Calculations on YInSc$_2$AlGaN$_6$ in C2, No. 5 with DFT (PBEsol) (remark: doubtful: it includes the strain energy of another functional's geometry) yield an enthalpy of mixing ΔH$_{mix}$ from the C2 end members YInSc$_2$Al$_2$N$_6$ and YInSc$_2$Ga$_2$N$_6$ of -2.074 meV per atom.